Calculated properties

Crystal, Space group, Case, Method, Remark, Highest optical phonon frequency at Γ [cm⁻¹]
trigonal AlB3P2As2, P3m1, +2% (0001) biaxial strain, DFT-HSE06, without LO-TO splitting, 767